First-principles data

Crystal, Symmetry, Case, Functional, Remark, Result
Ti2N, "P42/mnm, tetragonal", "Co solute, rich limits set by the pure elements or spontaneous vacancies, ignoring other compounds", optB86b-vdW on r2SCAN geometries, the same calculation in r2SCAN missed its lab check, "equilibrium activation energy for diffusion by the Ti vacancy mechanism, relative to its most stable site (Ti-rich limit) 6.28 eV; activation energy for Ti-vacancy-mediated diffusion at equilibrium under N-rich conditions, referenced to the most stable site 3.48 eV"
TiSi2, "Fddd, orthorhombic", "Mo solute, rich limits set by the pure elements or spontaneous vacancies, ignoring other compounds", PBEsol on r2SCAN geometries, the same calculation in r2SCAN missed its lab check, "equilibrium activation energy for diffusion by the Ti vacancy mechanism, relative to its most stable site (Ti-rich limit) 9.25 eV; activation energy for Ti-vacancy-mediated diffusion at equilibrium under Si-rich conditions, referenced to the most stable site 7.24 eV"